Computed values

Formula & System & Method & Bond distance of the new I–In bond in the final state [Å] \\
\hline
In₂O₃(111) (bixbyite, Ia-3, fluorinated surface, 3.4 F/nm²) & ligand transfer F* + HI → I* + HF, which hands I to a top In atom (originally bonded to 3 O and 3 F), periodic surface cell, 1.78 nm² in area & r²SCAN+rVV10 & 2.95 \\